Simulation summary

Compound; Space group; Theory; Electric field gradient Vzz at Pt [×10²¹ V/m²]; EFG asymmetry parameter η at the Pt site
La₂RhPt; P2₁/m, monoclinic; r2SCAN; 15.6; 0.17